First-principles data

| compound | symmetry | method | result |
|---|---|---|---|
| Y8Ge3Se3S | R-3m | r2SCAN+rVV10 | imaginary part of the interband dielectric function at 3 eV 7.5; imaginary part of the interband dielectric function at 5 eV 7.1 |
| Mn3Al | Fm-3m | DFT-r2SCAN | imaginary part of the interband dielectric function at 3 eV 13; imaginary part of the interband dielectric function at 5 eV 9.6 |
| Ba2InSnO6 | Fm-3m | DFT-r2SCAN | imaginary part of the interband dielectric function at 3 eV 0.06; imaginary part of the interband dielectric function at 5 eV 0.77 |
| Zn2In2Ga3 | C2/m | DFT-r2SCAN | imaginary part of the interband dielectric function at 0.5 eV 165; imaginary part of the interband dielectric function at 0.75 eV 123; imaginary part of the interband dielectric function at 1 eV 85; imaginary part of the interband dielectric function at 1.25 eV 59; imaginary part of the interband dielectric function at 1.5 eV 43; imaginary part of the interband dielectric function at 2 eV 23 |
| Ti4ZnN2 | Cmcm | DFT-r2SCAN | imaginary part of the interband dielectric function at 0.5 eV 50; imaginary part of the interband dielectric function at 0.75 eV 40; imaginary part of the interband dielectric function at 1 eV 33; imaginary part of the interband dielectric function at 1.25 eV 28; imaginary part of the interband dielectric function at 1.5 eV 22; imaginary part of the interband dielectric function at 2 eV 21 |
| Ti4RhC2Se | P-6m2 | DFT-r2SCAN | imaginary part of the interband dielectric function at 0.5 eV 70; imaginary part of the interband dielectric function at 0.75 eV 43; imaginary part of the interband dielectric function at 1 eV 37; imaginary part of the interband dielectric function at 1.25 eV 34; imaginary part of the interband dielectric function at 1.5 eV 21; imaginary part of the interband dielectric function at 2 eV 17 |
| Ba2ZnAl4Ge3 | P-4m2 | DFT-r2SCAN | imaginary part of the interband dielectric function at 3 eV 19; imaginary part of the interband dielectric function at 5 eV 6.1 |
| Ni5Pt3 | P4/mmm | DFT-r2SCAN | imaginary part of the interband dielectric function at 0.5 eV 81; imaginary part of the interband dielectric function at 0.75 eV 43; imaginary part of the interband dielectric function at 1 eV 38; imaginary part of the interband dielectric function at 1.25 eV 37; imaginary part of the interband dielectric function at 1.5 eV 31; imaginary part of the interband dielectric function at 2 eV 19 |
| Mn6CoRh | P4/mmm | DFT-r2SCAN | imaginary part of the interband dielectric function at 3 eV 17; imaginary part of the interband dielectric function at 5 eV 7.8 |
| FeSiP6 | C2/m | DFT-r2SCAN | imaginary part of the interband dielectric function at 0.5 eV 0.80; imaginary part of the interband dielectric function at 0.75 eV 1.2; imaginary part of the interband dielectric function at 1 eV 2.2; imaginary part of the interband dielectric function at 1.25 eV 3.8; imaginary part of the interband dielectric function at 1.5 eV 4.3; imaginary part of the interband dielectric function at 2 eV 10 |
| La2IrTe | R-3m | r2SCAN+rVV10 | imaginary part of the interband dielectric function at 0.5 eV 2.5; imaginary part of the interband dielectric function at 0.75 eV 4.4; imaginary part of the interband dielectric function at 1 eV 6.1; imaginary part of the interband dielectric function at 1.25 eV 6.8; imaginary part of the interband dielectric function at 1.5 eV 6.4; imaginary part of the interband dielectric function at 2 eV 8.6 |
| Pd5Ga | C2/m | DFT-r2SCAN | imaginary part of the interband dielectric function at 0.5 eV 83; imaginary part of the interband dielectric function at 0.75 eV 53; imaginary part of the interband dielectric function at 1 eV 42; imaginary part of the interband dielectric function at 1.25 eV 32; imaginary part of the interband dielectric function at 1.5 eV 26; imaginary part of the interband dielectric function at 2 eV 18 |
| ε-HfH2 | I4/mmm | DFT-r2SCAN | imaginary part of the interband dielectric function at 3 eV 12; imaginary part of the interband dielectric function at 5 eV 4.8 |
| Hf2Zr3Ni2 | C2/m | DFT-r2SCAN | imaginary part of the interband dielectric function at 0.5 eV 66; imaginary part of the interband dielectric function at 0.75 eV 49; imaginary part of the interband dielectric function at 1 eV 43; imaginary part of the interband dielectric function at 1.25 eV 33; imaginary part of the interband dielectric function at 1.5 eV 32; imaginary part of the interband dielectric function at 2 eV 23 |
| LaY2Mg3RhIr2 | Amm2 | DFT-r2SCAN | imaginary part of the interband dielectric function at 0.5 eV 52; imaginary part of the interband dielectric function at 0.75 eV 47; imaginary part of the interband dielectric function at 1 eV 42; imaginary part of the interband dielectric function at 1.25 eV 37; imaginary part of the interband dielectric function at 1.5 eV 25; imaginary part of the interband dielectric function at 2 eV 19 |
| CaIrGaAl | C2/m | DFT-r2SCAN | imaginary part of the interband dielectric function at 0.5 eV 56; imaginary part of the interband dielectric function at 0.75 eV 32; imaginary part of the interband dielectric function at 1 eV 26; imaginary part of the interband dielectric function at 1.25 eV 23; imaginary part of the interband dielectric function at 1.5 eV 20; imaginary part of the interband dielectric function at 2 eV 10 |
| SrRhIrSn2 | P4/nmm | DFT-r2SCAN | imaginary part of the interband dielectric function at 0.5 eV 80; imaginary part of the interband dielectric function at 0.75 eV 54; imaginary part of the interband dielectric function at 1 eV 35; imaginary part of the interband dielectric function at 1.25 eV 33; imaginary part of the interband dielectric function at 1.5 eV 22; imaginary part of the interband dielectric function at 2 eV 13 |
| Fe2PtCu | I4/mmm | DFT-r2SCAN | imaginary part of the interband dielectric function at 0.5 eV 53; imaginary part of the interband dielectric function at 0.75 eV 43; imaginary part of the interband dielectric function at 1 eV 34; imaginary part of the interband dielectric function at 1.25 eV 24; imaginary part of the interband dielectric function at 1.5 eV 22; imaginary part of the interband dielectric function at 2 eV 20 |
| AgMg3S4 | Pm-3m | DFT-r2SCAN | imaginary part of the interband dielectric function at 3 eV 0.32; imaginary part of the interband dielectric function at 5 eV 2.3 |
| ScZrSb2 | R-3m | r2SCAN+rVV10 | imaginary part of the interband dielectric function at 0.5 eV 12; imaginary part of the interband dielectric function at 0.75 eV 14; imaginary part of the interband dielectric function at 1 eV 12; imaginary part of the interband dielectric function at 1.25 eV 11; imaginary part of the interband dielectric function at 1.5 eV 12; imaginary part of the interband dielectric function at 2 eV 14 |
| MgCu4Zn8 | I4/mmm | DFT-r2SCAN | imaginary part of the interband dielectric function at 3 eV 9.9; imaginary part of the interband dielectric function at 5 eV 4.0 |
| TaV2P | Cmcm | DFT-r2SCAN | imaginary part of the interband dielectric function at 0.5 eV 77; imaginary part of the interband dielectric function at 0.75 eV 49; imaginary part of the interband dielectric function at 1 eV 40; imaginary part of the interband dielectric function at 1.25 eV 35; imaginary part of the interband dielectric function at 1.5 eV 28; imaginary part of the interband dielectric function at 2 eV 24 |
| TaV2Mo2 | R-3m | DFT-r2SCAN | imaginary part of the interband dielectric function at 3 eV 21; imaginary part of the interband dielectric function at 5 eV 17 |
| BaSr2Au2 | P2_1/m | DFT-r2SCAN | imaginary part of the interband dielectric function at 3 eV 4.1; imaginary part of the interband dielectric function at 5 eV 4.4 |